Simulation summary

At the r2SCAN meta-GGA level, Cu₂SnSe₂S [Cc] (no spin) shows a calculated band gap of 0.00 eV. At the r2SCAN+rVV10 level, intermetallic NbNiOs [Cmcm] shows a calculated band gap of 0.00 eV. At the HSE06 hybrid DFT level, CsSbO₂ [C2/c] shows a calculated band gap of 3.41 eV. According to r2SCANh, Cu₁₆HgZn₇Si₈S₃₂ [Cm] has a calculated band gap of 2.29 eV. At the HSE06 hybrid DFT level, Zn₂GaO₂N [Cmc2₁] shows a calculated band gap of 2.67 eV. At the r2SCAN meta-GGA level, TmPt₃Si₂ (thulium platinum silicide) [C2/m] (remark: 4f levels left out) shows a calculated band gap of 0.00 eV. At the DD-r2SCANH with spin-orbit coupling level, AgCuZnSiTe4 [I-4] shows a calculated band gap of 0.76 eV. According to HSE06 hybrid DFT, ordered Sr₀.₅Ca₀.₅O [P4/mmm] has a calculated band gap of 4.94 eV.